compound; space group; system; theory; remark; calculated band gap [eV]; experiment
GeSi3; P3m1; -; DFT-HSE06; -; 0.96; -
Ti3PtN; Pmmm; -; MS-PBEl; -; 0.00; -
BaAuInGe2; I-4m2; -; HSE03; -; 0.00; -
HfSn2O6; P-31m; +2.4% uniaxial strain along [0001], other dimensions held; DFT-HSE06; -; 4.76; -
CdP2O6; P-31m; -; DFT-HSE06; -; 6.18; -
ordered In₀.₄Ga₀.₂Al₀.₄P; I4̄m2; +1.5% shear strain between [110] and [001]; RS-DDH; -; 2.18; -
alpha-quartz silicon(IV) oxide; -; at 1.5 GPa; DFT-HSE06; -; 7.85; SiO2 (quartz, P3121) at ambient pressure: band gap 9.0 eV (approximate)
ordered Cd₀.₈Hg₀.₂S₀.₈Te₀.₂; Imm2; -2% biaxial strain in the (001) plane; TASK; -; 1.21; -
fcc Ir; Fm-3m; +1.6% biaxial strain in the (111) plane; DFT (LDA); -; 0.00; unstrained Ir (fcc, Fm-3m): band gap 0 eV (a metal, no gap)
HfMoGe₂; Imm2; -; PBEsol+DMFT; -; 0.00; -
Pd₂PtCu; P4/mmm; -; DFT-HSE06; -; 0.00; -
In2ScAlAs4; R3m; -; DFT (LDA); -; 0.62; -
AgCaAsS₄; I4̄; -; GW (G0W0 from r2SCAN); -; 3.05; -
strontium nitride iodide; P6₃/mmc; at 0.5 GPa; DFT-HSE06; -; 2.83; -
molybdic oxide-II; -; -; rVV10; -; 1.86; MoO3 (α, orthorhombic, Pnma): optical gap 3.1 eV (powder, 298 K, approximate, UV-Vis diffuse reflectance)
InAl4P4As; R3m; +2% uniaxial strain along [1-100]; DFT-HSE06; -; 1.83; -
K2CsI2Br; Immm; -; DFT-HSE06; -; 4.80; -
Sr₂Au₃Ge; R3̄m; -1.5% biaxial strain in the (0001) plane; HISS; -; 0.00; -
SC16 aluminium arsenide; -; -; HSE03; -; 0.86; AlAs (F-43m): band gap 2.16 eV (approximate)
ZrAgCuSn; F4̄3m; on the lattice of ZrRhCuSn; DFT-HSE06; -; 0.00; -
CaB2C2; I4/mcm; -; DFT-HSE06; -; 1.00; -
BaTiMnSb₂O; Pmmm; -; DFT-HSE06; doubtful; 0.00; -
ordered BeHgS₀.₅Te₁.₅; Pmm2; -; r2SCAN0; -; 1.90; -
La₂Pb₂S₃OCl₂; Pm; -; DFT (LDA); -; 1.43; -
GaBr₂Cl; P1; -; HSE06+D3(BJ); -; 4.14; -
CsRbCaFI₃; Imm2; -; DD-RSH-CAM; -; 6.14; -
Si₂CGe; P4̄m2; at 5 GPa; DFT-HSE06; -; 0.00; -
Ba₃Bi₂O₅Se; P4/mmm; -; GW (G0W0 from HSE06); -; 0.91; -
ordered Sc₀.₅Al₀.₅N; Pmmn; -; DFT-HSE06; -; 1.97; -
silicon(IV) chloride; I4̄2m; -; HSE06+D3; -; 7.20; -
Hf₅Cd; P4/mmm; +2% uniaxial strain along [100]; AM05; -; 0.00; -
CaPbSO₆; P312; -; DFT-r2SCAN; -; 2.11; -